First-principles data

| crystal | symmetry | method | G-modulus [GPa] | Young's modulus [GPa] | Poisson's ratio | D_calc [g cm⁻³] | incompressibility K [GPa] | universal anisotropy |
|---|---|---|---|---|---|---|---|---|
| tetragonal La₄Fe₃Al₁₆ | #123 | r2SCAN meta-GGA | 60.7 | 144 | 0.19 | 4.28 | 76.2 | 0.05 |
| monoclinic La₄N₂S₃ | #15 | r2SCAN meta-GGA | 33.1 | 85.8 | 0.30 | 5.28 | 67.9 | 0.72 |